With DFT (PBE), we obtain for B27 TiSi(001) surface (7.5 Å thick film) a WF of 4.06 eV. Calculations on monoclinic ordered GeS0.5Te0.5(010) surface (#8) (6.0 Å thick film) with HSE06@PBE yield a calculated electronic band gap of 1.25 eV. Calculations on hexagonal GdZnSi(11-20) surface (#187) (8.2 Å thick film) with DFT (PBEsol) yield a surface energy γ of 1.63 J/m^2. With DFT-LDA, we obtain for a 2D sheet of CrOCl an electron affinity χ of 5.16 eV. With DFT (PBEsol), we obtain for Nb-site Re (site 2 of 2) in monoclinic LaYNb2O8 (#5) (site fraction 1/4) a calculated largest energy gap near the Fermi level of 2.189 eV and a calculated occupied-unoccupied gap of 0.493 eV. With DFT (PBE), we obtain for a neutral Cl vacancy in hexagonal CsScCl3 (#194) (periodic cell with 30 atoms) a N(E) within ~0.4 eV of EF of 0.426 states/eV per atom. Calculations on orthorhombic FeB4(010) surface (10.5 Å thick film) with SCAN (remark: doubtful) yield a N(E) within ~0.2 eV of EF of 0.229 states/eV per atom. With DFT (PBEsol), we obtain for cubic PrYAl4 (#216) a N(E) within ~0.4 eV of EF of 1.585 states/eV per atom, a spin polarisation in the vicinity of the Fermi level of 63.87 % and a maximum spin magnetic moment on a single atom of 2.091 Bohr magnetons. With PET-OMat-S (machine-learned potential), we obtain for Cl-site Te (next to 1 Li) in tetragonal Cs2LiInCl4 (#99) (site fraction 1/16) a substitutional energy of 3.66 eV. With PET-OMAD-S (machine-learned potential), we obtain for ZrTaSiGe (Pmmm) an atomic volume of 17.0 A^3/atom. With GFN1-xTB (tight binding), we obtain for monoclinic HfGeSi4N8 (#6) (remark: doubtful: the cell and its end members may not have kept one structure) an enthalpy of mixing ΔH_mix from the Pm end members GeSi2N4 and HfSi2N4 of -103.8 meV/atom. With DFT (PBE), we obtain for a neutral Ti vacancy in O3-NaTiO2 (R-3m) (28-atom cell, from the pure elements) a formation energy E_f of 0.85 eV. With GFN1-xTB (tight binding), we obtain for tetragonal ordered In0.5Ga0.5N (#123) an atomic volume of 12.6 A^3/atom. With DFT (PBEsol), we obtain for a neutral W vacancy (site 2 of 2) in hexagonal ordered W0.6Mo0.4N (#187) (periodic cell with 40 atoms) a N(E) within ~0.4 eV of EF of 0.460 states/eV per atom. Calculations on orthorhombic TiCu2 (#63) with DFT-LDA yield a formation enthalpy of -0.14 eV/atom. With DFT (PBEsol), we obtain for a neutral S vacancy (site 2 of 3) in Cd2Zn2S3Se (P3m1) (32-atom cell, from the pure elements) a formation energy E_f of 2.51 eV.